Simulation summary

## GeTa(001) surface (space group P213), t_film = 5.1 Å
r2SCAN results
specific surface energy: 1.91 J/m²

## Co4FeMn5(110) surface (space group P4/mmm), t_film = 4.0 Å
PBEsol+SOC results
remark: doubtful: it includes the strain energy of another functional's geometry
specific surface energy: 2.91 J/m²

## Y2NiF8 (space group C2/m), (110) surface, 11.0 Å film
r2SCAN+rVV10 results
specific surface energy: 1.26 J/m²

## Al2Mo4TaW(11-20) surface (space group R-3m), t_film = 11.1 Å
PET-MAD-S 1.6 (machine-learned potential) results
specific surface energy: 2.52 J/m²

## SrPbSe2 (space group R-3m), (11-20) surface, 4.4 Å film
HSE06 results
specific surface energy: 0.35 J/m²

## Ta4TiC5 (space group Immm), (010) surface, 6.6 Å film
r2SCAN results
specific surface energy: 1.67 J/m²

## La2Pd6Zn(0001) surface (space group P-3m1), t_film = 11.7 Å
PET-OMAD-S (machine-learned potential) results
specific surface energy: 0.87 J/m²

## Ca3Zn2Ge4 (space group C2/m), (010) surface, 8.4 Å film
PET-OMAD-S (machine-learned potential) results
specific surface energy: 0.83 J/m²

## Ag5AuY6(001) surface (space group P2/m), t_film = 22.8 Å
BEEF-vdW results
remark: doubtful: it includes the strain energy of another functional's geometry
specific surface energy: 1.06 J/m²

## ZnSe (space group P42/mnm), (101) surface, 10.4 Å film
rev-vdW-DF2 results
remark: doubtful: it includes the strain energy of another functional's geometry
specific surface energy: 0.47 J/m²
observed: ZnSe (F-43m): surface energy 0.6 J/m² ((110) face, fracture energy, fracture experiments)

## CoFeNi3(100) surface (space group I4mm), t_film = 6.1 Å
PET-OMat-S (machine-learned potential) results
specific surface energy: 2.43 J/m²

## fully lithiated graphite (C6Li), (10-10) surface, t_film = 3.7 Å
WC results
remark: doubtful: it includes the strain energy of another functional's geometry
specific surface energy: 4.10 J/m²

## CGe2Si5(010) surface (space group Cm), t_film = 3.7 Å
PET-OMat-S (machine-learned potential) results
specific surface energy: 0.87 J/m²

## Ba2MoO4(001) surface (space group I4/mmm), t_film = 20.2 Å
PBEsol results
specific surface energy: 0.49 J/m²

## gold(110) surface (space group C2/m), t_film = 9.9 Å
HISS+SOC results
remark: doubtful: it includes the strain energy of another functional's geometry
specific surface energy: 0.91 J/m²
observed: Au (Fm-3m): mean surface energy 1.4 J/m² (solid-vapor)

## ClF2Na(10-10) surface (space group R-3m), t_film = 6.5 Å
PBEsol results
specific surface energy: 0.27 J/m²

## ordered In0.5Al0.5Sb(11-20) surface (space group R3m), t_film = 9.0 Å
PBEsol results
specific surface energy: 0.50 J/m²

## GeWZr(001) surface (space group Pnma), t_film = 12.4 Å
SevenNet-0 (machine-learned potential) results
specific surface energy: 1.93 J/m²

## MoNi8(100) surface (space group I4/mmm), t_film = 14.9 Å
EAM (force field) results
specific surface energy: 1.95 J/m²

## Hf2N4NbZr(100) surface (space group I-4m2), t_film = 4.5 Å
HSE06 results
remark: doubtful: it includes the strain energy of another functional's geometry
specific surface energy: 1.43 J/m²

## Ga5Mn2(100) surface (space group P4/mbm), t_film = 8.7 Å
r2SCAN results
specific surface energy: 1.03 J/m²

## LaNiRhSi2(100) surface (space group P4/nmm), t_film = 8.2 Å
HSE06 results
remark: doubtful: it includes the strain energy of another functional's geometry
specific surface energy: 1.71 J/m²

## TaMo2 (space group P4/mmm), (110) surface, 6.7 Å film
HSE06 results
remark: doubtful: it includes the strain energy of another functional's geometry
specific surface energy: 3.33 J/m²

## RhIn2 (space group P-62m), (10-10) surface, 12.8 Å film
r2SCAN results
specific surface energy: 1.02 J/m²